r2SCAN on r2SCAN+rVV10 geometries run on bare Si(100) p(2×2) surface with tilted dimers, surface Si atom (bonded to H and 3 Si; 0.3 Å below the adsorbate-free surface's top heavy atom) beside reacted EtSH (split into C2H5S (on Si) and H (on Si)), surface coverage 0.85 nm⁻² (remark: other products may be lower) finished: Q_Bader of Si (ground state) = 0.68 e, Bader charge of Si with the core hole (hole charge included) = -0.70 e
r2SCAN on r2SCAN+rVV10 geometries run on bare NiSi(010), in the setting Pnma, whose b is the shortest axis, surface Si atom (bonded to 4 Ni and Si, and to Cl of the adsorbate; level with the adsorbate-free surface's top heavy atom; one of 2 alike) beside reacted Si2Cl6 (split into Cl4Si2 (on Ni and Si) and 2 × Cl (on Si)), coverage 0.89 per nm² (remark: the thin slab distorts; the surface is metastable, as it has a lower form; other products may be lower) finished: Q_Bader of Si (ground state) = 0.77 e, Bader charge of Si with the core hole (hole charge included) = -0.03 e, max–min spread in initial-state Si 2p3/2 chemical shifts among like atoms = 0.16 eV
r2SCAN on r2SCAN+rVV10 geometries run on bare Rh(111), Si atom (bonded to 3 Rh of the surface) of the adsorbed product of the step SiH3* → SiH2* + H* (earlier: SiH4 dissociates at its bond to H), coverage 1.01 per nm² (remark: two H had left the Si atom beforehand, which the equation doesn't show; the product may have lower forms) finished: Q_Bader of Si (ground state) = 0.93 e, Bader charge of Si with the core hole (hole charge included) = 0.21 e, increase in the adsorbate's Bader electron population with the core hole (an overestimate of the charge transfer) = 1.72
r2SCAN on r2SCAN+rVV10 geometries run on am-SiO₂ with a surface OH concentration of 4.1 per nm², Si atom (in Cl3Si2; bonded to 3 Cl and Si) of the adsorbed product of the step O-H* + (O)2Si(SiCl3)Cl* → (O)3Si(SiCl3)* + HCl (earlier: Si2Cl6 binds at O-H and loses Cl as HCl, then the grafted group loses Cl as HCl to another O-H; SiCl3 = trichlorosilyl), surface coverage 0.69 nm⁻² (remark: one small patch, and a learned potential made the glass; the surface is metastable, as it has a lower form; the product may have lower forms) finished: Q_Bader of Si (ground state) = 2.10 e, Bader charge of Si with the core hole (hole charge included) = 1.37 e, increase in the adsorbate's Bader electron population with the core hole (an overestimate of the charge transfer) = 0.14
r2SCAN on r2SCAN+rVV10 geometries run on bare (110) face of NiAl, Si atom (in SiH3; bonded to 3 H, and to 2 Ni of the surface) of reacted SiH3Cl (split into SiH3 (on Ni) and Cl (on Al and Ni)), surface coverage 1.08 nm⁻² (remark: other products may be lower) finished: Q_Bader of Si (ground state) = 1.68 e, Bader charge of Si with the core hole (hole charge included) = 0.62 e, increase in the adsorbate's Bader electron population with the core hole (an overestimate of the charge transfer) = 1.13
r2SCAN on r2SCAN+rVV10 geometries run on pristine Mo(110), Si atom (in SiH; bonded to H, and to 4 Mo of the surface) of reacted SiH4 (split into SiH (on Mo) and 3 × H (on Mo)), surface coverage 0.89 nm⁻² (remark: other products may be lower) finished: Q_Bader of Si (ground state) = 0.48 e, Bader charge of Si with the core hole (hole charge included) = -0.26 e, increase in the adsorbate's Bader electron population with the core hole (an overestimate of the charge transfer) = 1.41
r2SCAN meta-GGA run on dimolybdenum nitride (I4₁/amd), Siᵢ diffusion finished: Bader charge on Si at the saddle point = -0.17 e, local magnetic moment on Si in the transition state = 0.0 μB, defect relaxation volume in the saddle-point configuration = 20.6 Å3, minimum Si-Mo distance at the transition state = 2.29 Å, minimum Si-N distance at the transition state = 2.83 Å
r2SCAN on r2SCAN+rVV10 geometries run on bare (100) face of MgO, Si atom (bonded to 3 Cl and Si) of intact adsorbed Si2Cl6, surface coverage 0.71 nm⁻² (remark: a bond of the surface opens) finished: Q_Bader of Si (ground state) = 1.97 e, Bader charge of Si with the core hole (hole charge included) = 1.33 e, increase in the adsorbate's Bader electron population with the core hole (an overestimate of the charge transfer) = 0.13
r2SCAN meta-GGA run on Ru(0001)/a-SiO₂/Ru(0001) (+1.1 O/nm²), Si atom (bonded to 3 O at 1.60 to 1.62 Å and 1 F at 1.61 Å; bonded to the added F; 2.9 Å into the amorphous SiO2 from the electrode's outer plane) at F on O's site (2.4 Å into the amorphous SiO2 from the electrode's outer plane) in a stack (remark: one small model of the interface) finished: topological (Bader) charge of Si in the ground state = 3.36 e, electron gain Δn at the core-hole site (bands within ~1 eV of EF) = 0.02
r2SCAN meta-GGA run on 4H-silicon carbide (P6₃mc), S on the C site, 4H polytype, +2 charge state, C site with 4 Si neighbors at 1.88–1.90 Å finished: Si Bader charge (mean of 4 atoms, 2.2 Å from defect centre) = 2.72 e, C Bader charge (mean of 11 atoms, 3.1 Å from defect centre) = -2.72 e
r2SCAN meta-GGA run on sinoite (disilicon dinitride oxide), F on the O site, charge -1, atom: Si with 1 F at 1.77 Å, 3 N at 1.79 to 1.94 Å and 1 Si at 2.46 Å, 1.2 Å from the defect finished: QTAIM atomic charge of Si in the ground state = 2.54 e, Δq_Bader(Si) relative to the pristine bulk = -0.59 e
r2SCAN meta-GGA run on ruthenium (Fm3̄m), Si solute atom at an Ru lattice site, coherent TB on (111), finished: Bader charge on Si at the site closest to the fault plane = 0.32 e, nearest-neighbor distance of Si on the site nearest the fault plane = 2.664 Å, Bader charge on Si in the bulk-like region far from the fault = 0.26 e, Si nearest-neighbour distance far from the fault plane = 2.696 Å, relaxation volume far from the fault = -0.8 Å3
r2SCAN on r2SCAN+rVV10 geometries run on Si-terminated bare CoSi₂(111) surface (outermost trilayer Si-Co-Si), surface Si atom (bonded to 4 Co and 2 Si, and to Ta of the adsorbate; 1.5 Å below the adsorbate-free surface's top heavy atom) beside reacted TaCl5 (split into Cl3Ta (on Co and Si), Cl (on Si) and Cl (on Co and Si)), surface coverage 0.91 nm⁻² (remark: other products may be lower) finished: Q_Bader of Si (ground state) = 0.35 e, Bader charge of Si with the core hole (hole charge included) = -0.58 e
r2SCAN on r2SCAN+rVV10 geometries run on pristine Al(111), Si atom (in C2H6Si; bonded to 2 C, and to 2 Al of the surface) of the adsorbed product of the step SiMe3* → SiMe2* + Me* (earlier: SiMe3(NMe2) dissociates at its bond to NMe2), surface coverage 0.91 nm⁻² (remark: the product may have lower forms) finished: Q_Bader of Si (ground state) = 0.27 e, Bader charge of Si with the core hole (hole charge included) = -0.20 e, increase in the adsorbate's Bader electron population with the core hole (an overestimate of the charge transfer) = 0.81
r2SCAN meta-GGA run on ditungsten carbide (P3̄1m), Siᵢ diffusion finished: Bader charge on Si at the saddle point = 0.59 e, local magnetic moment on Si in the transition state = 0.0 μB, defect relaxation volume in the saddle-point configuration = 14.8 Å3, minimum Si-W distance at the transition state = 2.21 Å, minimum Si-C distance at the transition state = 2.59 Å
r2SCAN on r2SCAN+rVV10 geometries run on La₂O₃(0001) (hexagonal, hydroxylated, 10.0 OH/nm²), Si atom (in C3H9Si; bonded to 3 C, and to O of the surface) of the adsorbed product of the step O-H* + SiMe3(NMe2) → O-SiMe3* + HNMe2, surface coverage 0.83 nm⁻² (remark: one of several forms of this termination; the surface is metastable, as it has a lower form; the product may have lower forms; a little less sure, as it converged slowly) finished: Bader charge of Si with the core hole (hole charge included) = 2.28 e, increase in the adsorbate's Bader electron population with the core hole (an overestimate of the charge transfer) = 0.26
r2SCAN meta-GGA run on Ti₂AlN (P6₃/mmc), vacancy-assisted Si migration, substitutional on the Al site, paired with V_Al finished: silicon Bader net charge in the minimum-energy state = -1.64 e, Si magnetic moment in the lowest-energy configuration = 0.01 μB, ground-state relaxation volume = -4.5 Å3, closest Si-Ti contact in the lowest-energy structure = 2.73 Å, closest Si-Al contact in the lowest-energy structure = 2.94 Å
r2SCAN on r2SCAN+rVV10 geometries run on pristine Ir(111), Si atom (in SiH; bonded to H, and to 3 Ir of the surface) of the adsorbed product of the step SiH2Cl* → SiH2* + Cl* (earlier: SiH2Cl2 dissociates at its bond to Cl), surface coverage 0.98 nm⁻² (remark: one H had left the Si atom beforehand, which the equation doesn't show; the product may have lower forms) finished: Q_Bader of Si (ground state) = 1.93 e, Bader charge of Si with the core hole (hole charge included) = 0.56 e, increase in the adsorbate's Bader electron population with the core hole (an overestimate of the charge transfer) = 2.04
r2SCAN meta-GGA run on beta-silicon nitride (P6₃/m), pair made of a N monovacancy and Ge on the Si site, +1 charge state, on the nitrogen site with 3 silicon neighbors between 1.73 and 1.74 Å (remark: the vacancy's electrons may be shared out unevenly) finished: net atomic charge from Bader analysis for one Si atom 2.1 Å from the center of the defect = 2.51 e, N Bader charge (mean of 3 atoms, 2.3 Å from defect centre) = -2.10 e, N Bader charge (mean of 2 atoms, 2.9 Å from defect centre) = -2.31 e, N Bader charge (mean of 2 atoms, 3.0 Å from defect centre) = -2.33 e, Si Bader charge (mean of 2 atoms, 3.1 Å from defect centre) = 3.09 e, net atomic charge from Bader analysis for one Si atom 3.2 Å from the center of the defect = 3.11 e
r2SCAN on r2SCAN+rVV10 geometries run on am-Al₂O₃ with a surface OH concentration of 7.2 per nm², Si atom (in Cl2HSi; bonded to H and 2 Cl, and to O of the surface) of reacted SiHCl3 (split into Cl2H2OSi (with OH from the slab, with no bond to the surface) and Cl (on Al)), surface coverage 0.90 nm⁻² (remark: one small patch, and a learned potential made the glass; the surface is metastable, as it has a lower form; other products may be lower) finished: Q_Bader of Si (ground state) = 2.91 e, Bader charge of Si with the core hole (hole charge included) = 2.44 e, increase in the adsorbate's Bader electron population with the core hole (an overestimate of the charge transfer) = 0.25
r2SCAN on r2SCAN+rVV10 geometries run on Si0.5Ge0.5(100)-(2×1), with one H on each dimer atom, surface Si atom (bonded to Si and 2 Ge, and to C of the adsorbate; level with the adsorbate-free surface's top heavy atom) beside reacted C2H4 (turned into C2H5 (with H from the slab, on Si)), coverage 0.82 per nm² (remark: one random arrangement of the alloy; other products may be lower) finished: Q_Bader of Si (ground state) = 0.95 e, Bader charge of Si with the core hole (hole charge included) = -0.27 e
r2SCAN on r2SCAN+rVV10 geometries run on bare (110) face of RuAl, Si atom (bonded to N and 3 C; one of 2 alike) of intact adsorbed SiMe3(NHSiMe3), surface coverage 1.00 nm⁻² (remark: at best metastable, as a reacted form is lower; the hole is probably overscreened in this small cell) finished: Bader charge of Si with the core hole (hole charge included) = 2.16 e, increase in the adsorbate's Bader electron population with the core hole (an overestimate of the charge transfer) = 0.38
r2SCAN meta-GGA run on C (Fd-3m), Si on C's site at the coherent twin boundary on (111), charge 0 finished: Bader charge on Si at the site closest to the fault plane = 3.06 e, nearest-neighbor distance of Si on the site nearest the fault plane = 1.725 Å, Bader charge on Si in the bulk-like region far from the fault = 3.07 e, Si nearest-neighbour distance far from the fault plane = 1.723 Å, relaxation volume far from the fault = 9.0 Å3
r2SCAN meta-GGA run on m-zirconia, pair made of Si on the Zr site and F on the O site, charge +1, on the O site with 3 Zr at 2.05 to 2.16 Å, atom: Si with 5 O at 1.71 to 1.83 Å, part of the defect finished: QTAIM atomic charge of Si in the ground state = 3.18 e
r2SCAN on r2SCAN+rVV10 geometries run on clean C54-TiSi₂(001) slab, surface Si atom (bonded to 2 Si and 4 Ti, and to Si of the adsorbate; 0.1 Å below the adsorbate-free surface's top heavy atom) beside reacted trisilylamine (split into H8NSi3 (on Si and Ti) and H (on Si and Ti)), surface coverage 0.64 nm⁻² (remark: the thin slab distorts; the surface is metastable, as it has a lower form; other products may be lower) finished: Q_Bader of Si (ground state) = -0.47 e, Bader charge of Si with the core hole (hole charge included) = -1.43 e
r2SCAN meta-GGA run on boron nitride (F4̄3m), Si on the B site, charge -1, atom: Si with 4 N at 1.69 to 1.77 Å and 2 B at 2.07 Å, part of the defect finished: QTAIM atomic charge of Si in the ground state = 3.05 e
r2SCAN on r2SCAN+rVV10 geometries run on bare Cu(100), Si atom (in C3H9Si; bonded to 3 C, and to 2 Cu of the surface) of the adsorbed product of the step SiMe3(NMe2) → SiMe3* + NMe2*, coverage 0.99 per nm² (remark: the product may have lower forms) finished: Q_Bader of Si (ground state) = 2.01 e, Bader charge of Si with the core hole (hole charge included) = 1.12 e, increase in the adsorbate's Bader electron population with the core hole (an overestimate of the charge transfer) = 0.89
r2SCAN on r2SCAN+rVV10 geometries run on am-InGaZnO₄ with a surface OH concentration of 6.9 per nm², Si atom (in Cl4HOSi2; bonded to 3 Cl and Si) of the adsorbed product of the step O-Si(SiCl3)Cl2* + H2O → O-Si(SiCl3)Cl(OH)* + HCl (earlier: Si2Cl6 binds at O-H and loses Cl as HCl; SiCl3 = trichlorosilyl), surface coverage 0.86 nm⁻² (remark: one small patch, and a learned potential made the glass; the surface is metastable, as it has a lower form; the product may have lower forms) finished: Q_Bader of Si (ground state) = 1.97 e, Bader charge of Si with the core hole (hole charge included) = 1.34 e, increase in the adsorbate's Bader electron population with the core hole (an overestimate of the charge transfer) = 0.11